First-principles data

Within BLYP, TaVWSi6 (space group I4mm) is found to have a density of states within about 0.2 eV of the Fermi level of 0.269 states/eV per atom.